Computed values

| formula | space group | system | theory | remark | ΔE_sub [eV] |
|---|---|---|---|---|---|
| YB₄ | P4/mbm, tetragonal | Se at the B position (Se_B) (site 2 of 3), 1-in-32 replacement | GGA-PBE | doubtful: it includes the strain energy of another functional's geometry | 7.24 |